Calculated properties

transition-state theory on ωB97M-V//r2SCAN+rVV10 run on OH-terminated amorphous SiO₂ (4.1 OH nm⁻²), reaction [CH3O3S]* + HfCl4 → Cl* + [CH3O3S]HfCl3 at a full inhibitor layer of methanesulfonic acid (bound by MeSO3H + OH* → CH3SO3* + H2O; 3.4 per nm²), 1.45 nm² cell, gas at 10 Pa (remark: not checked against measurements; one patch of a glass that a learned potential made; the slab has a lower form; with estimated vibrations) finished: Arrhenius activation energy of the reaction from the adsorbed state at 250 °C = 1.34 eV, log10 of the rate constant from the adsorbed state in s⁻¹ at 250 °C = 0.2, log10 of the reverse rate constant in s⁻¹ at 250 °C = 5.4, activation energy from the local Arrhenius slope for gaseous product desorption at 250 °C = 1.38 eV, log10[k_des(product) (s⁻¹)] at 250 °C = 7.0, log10 γ (γ = reaction probability per collision) at 250 °C = -4.4
transition-state theory on r2SCAN+rVV10 run on a-Si₃N₄ with an areal density of 4.3 per nm² for NH₂ and 4.3 per nm² for NH, reaction [C4H10N]H* + RuO4 → [C4H10N]ORuO2(OH)* at a full inhibitor layer of butylamine (bound by BuNH2 → C4H11N*; 1.7 per nm²), less one molecule per cell,, 1.16 nm² cell, gas at 10 Pa (remark: not checked against measurements; a higher saddle may lie on the way; a lower path may exist; an unconfirmed saddle; its edge-sharing tetrahedra may be unusually reactive; one patch of a glass that a learned potential made; the adsorbed precursor is ionized, so this holds only at about one per cell; the slab has a lower form; with estimated vibrations) finished: Arrhenius activation energy of the reaction from the adsorbed state at 250 °C = 0.87 eV, log10 of the forward prefactor in s⁻¹ at 250 °C, with the adsorbed state as the initial state = 11.2, log10 of the rate constant from the adsorbed state in s⁻¹ at 250 °C = 2.8
transition-state theory on ωB97M-V//r2SCAN+rVV10 run on OH-terminated amorphous HfO₂ (6.7 OH nm⁻²), reaction Hf(NEtMe)4 → HfC12H32N4(H)* (in which the surface's O-H bond parts, with what it took from the surface in brackets; Hf(NEtMe)4 = tetrakis(ethylmethylamido)hafnium) at a full inhibitor layer of (dimethylamino)trimethylsilane (bound by SiMe3(NMe2) + H* → SiC3H9* + C2H7N; 2.5 per nm²), 1.19 nm² cell, gas at 10 Pa (remark: not checked against measurements; an unconfirmed saddle; one patch of a glass that a learned potential made; with estimated vibrations) finished: Arrhenius activation energy of the reaction from the adsorbed state at 250 °C = 0.66 eV, log10 of the rate constant from the adsorbed state in s⁻¹ at 250 °C = 6.2, log10(forward TOF / s⁻¹) at 250 °C, without the back reaction = -0.4
transition-state theory on r2SCAN+rVV10 run on bare Ru(0001), reaction HfCl4 → HfCl3* + Cl* at a full inhibitor layer of hexafluoroacetylacetone (enol) (bound by Hhfac → C5HO2F6* + ½ H2; 2.5 per nm²), less one molecule per cell,, 1.57 nm² cell, gas at 10 Pa (remark: not checked against measurements; with estimated vibrations) finished: Arrhenius activation energy of the reaction from the adsorbed state at 250 °C = 0.48 eV, log10 of the forward prefactor in s⁻¹ at 250 °C, with the adsorbed state as the initial state = 13.1, log10 of the rate constant from the adsorbed state in s⁻¹ at 250 °C = 8.5, log10 of the reverse rate constant in s⁻¹ at 250 °C = 10.6, log10(forward TOF / s⁻¹) at 250 °C, without the back reaction = 4.1
transition-state theory on rev-vdW-DF2//r2SCAN+rVV10 run on amorphous Al2O3 with 7.2 OH per nm², reaction [C4H10O3P]* + Mo(cht)(CO)3 → [C4H10O3P]Mo(cht)(CO)2* + CO (Mo(cht)(CO)3 = tricarbonyl(cycloheptatriene)molybdenum) at a full inhibitor layer of butylphosphonic acid (bound by BuPO3H2 + OH* → PC4H10O3* + H2O; 5.4 per nm²), less one molecule per cell,, 1.11 nm² cell, gas at 10 Pa (remark: not checked against measurements; an unconfirmed saddle; one patch of a glass that a learned potential made; the reference layer relaxed to a lower form; the slab has a lower form; with estimated vibrations) finished: Arrhenius activation energy of the reaction from the adsorbed state at 250 °C = 2.27 eV, log10 of the rate constant from the adsorbed state in s⁻¹ at 250 °C = -10.0, log10 of the reverse rate constant in s⁻¹ at 250 °C = 11.7, log10 γ (γ = reaction probability per collision) at 250 °C = -22.7
transition-state theory on optB88-vdW//r2SCAN+rVV10 run on bare tungsten(110), reaction HfCl4 → HfCl3* + Cl* at a full inhibitor layer of N,N-dimethylaniline (bound by PhNMe2 → C8H10N* + ½ H2; 2.0 per nm²), 1.48 nm² cell, gas at 10 Pa (remark: not checked against measurements; with estimated vibrations) finished: Arrhenius activation energy of the reaction from the adsorbed state at 250 °C = 0.24 eV, log10 of the rate constant from the adsorbed state in s⁻¹ at 250 °C = 10.8, log10 of the reverse rate constant in s⁻¹ at 250 °C = 12.3, log10(forward TOF / s⁻¹) at 250 °C, without the back reaction = 4.1